{"formula": "monoclinic ordered Sr₀.₅Ca₀.₅N₂", "sg": "C2", "case": "at a pressure of 2 GPa", "xc": "PET-OMAD-S (machine-learned potential)", "mean atomic volume [Å³/atom]": 13.3}
{"formula": "tetragonal Ga₂AsBi", "sg": "I4̄2d", "case": "at a pressure of 3 GPa", "xc": "DFT (r2SCAN)", "relative change in volume ΔV/V_0 [%]": -4.737}
{"formula": "CrGaB2O6", "sg": "R-3", "case": "+1.5% uniaxial strain along [0001]", "xc": "DFT-PBEsol", "maximum atom-resolved spin moment [μB]": 2.809, "magnetocrystalline anisotropy energy E_MCA (positive favors an easy axis) [meV/atom]": -0.009, "volumetric magnetocrystalline anisotropy K_mc (positive for easy axis, negative for easy plane) [MJ/m³]": -0.164, "orbital magnetic moment of the most magnetic element [μB]": -0.031, "strain energy per atom [meV/atom]": 1.228, "uniaxial stress σ (positive in tension) [GPa]": 3.195}
{"formula": "orthorhombic WNb₂VSi₄", "sg": "Pmmm", "case": "at a pressure of 12 GPa", "xc": "vdW-DF-cx", "mean atomic volume [Å³/atom]": 13.8}
{"formula": "monoclinic CdAu₄Hf", "sg": "C2/m", "case": "in the unit cell of HfAu₄Zn", "xc": "DFT-PBEsol", "Debye temperature from elastic wave velocities [K]": 218.8}
{"formula": "orthorhombic NiCrSi", "sg": "Pnma", "case": "↑↓↑↓ spin order", "xc": "DFT (r2SCAN)", "remark": "doubtful", "magnetic energy difference ΔE vs. the FM-start calculation [meV per Cr atom]": -2.675}
{"formula": "orthorhombic C₂N₂Se₃", "sg": "Pnma", "case": "at a pressure of 3 GPa", "xc": "HSE06+D3(BJ)", "m_e* [m_e]": 0.61}
{"formula": "tetragonal Mo₂CdCaO₈", "sg": "I4̄", "xc": "DFT-PBEsol", "static ε_r": 13.7}